DFT results

According to HSE, a (001)-oriented LaBiO4 surface [C2/c, No. 15] (4.1 Å thick) has a calculated smallest direct gap of 2.575 eV. According to GGA-PBEsol, a (100)-oriented NiSn4 surface [P4/nbm, No. 125] (6.3 Å thick) (remark: doubtful) has a density of states within about 0.2 eV of the Fermi level of 0.257 states/eV per atom. At the r²SCAN level, Ag2AuVTe4 [P-42m, No. 111] shows an onset of strong absorption (10 per μm) of 1.315 eV, a reflectance at 589 nm of 33.40 %, a refractive index at 589 nm of 2.455, an extinction coefficient at 589 nm of 1.676, a refractive index at 193 nm of 1.946 and an extinction coefficient at 193 nm of 1.638. According to r²SCAN, FeNi3Ga12 [Amm2] has a density of states within about 0.4 eV of the Fermi level of 0.340 states/eV per atom. At the rMS-RPBEl level, a (110)-oriented YAuCuIn surface [F-43m, No. 216] (7.1 Å thick) shows a work function of 3.6 eV. At the r²SCAN level, ZrTaC2 [P3m1, No. 156] shows a lattice constant a of 3.236 Å and a lattice constant c of 15.88 Å. At the r²SCAN level, lithium substituting for gallium in BaZnGa [P-6m2, No. 187] (substitution level 1/8) shows a lattice constant a of 4.446 Å, a lattice constant c of 5.109 Å, a mean distance from the doped site to its 3 nearest neighbours of 2.820 Å and a change in volume per atom of 1.648 %. At the HISS level, a (010)-oriented Sc7Rh2Se2 surface [Imm2, No. 44] (21.0 Å thick) shows a density of states within about 0.2 eV of the Fermi level of 0.419 states/eV per atom.